DFT results

Compound	Method	Remark	Distance to the nearest Ru atom (at the easiest hop's saddle) [Å]	Height above the clean surface's outermost atom (at the easiest hop's saddle) [Å]	Bader charge (at the easiest hop's saddle) [e]	Magnitude of its Hirshfeld spin moment (at the easiest hop's saddle) [μB]
isolated Mo adatom on Ru(0001) with 25% Ti in the top layer	r²SCAN+rVV10	the added element's arrangement is assumed	2.19	1.66	0.19	0.00